DFT results

Zr<sub>3</sub>Cu<sub>2</sub>Zn (space group #227), 9 GPa
functional: PBEsol
near-Fermi-level density of states (DOS, window half-width ≈ 0.4 eV): 0.934 states/eV per atom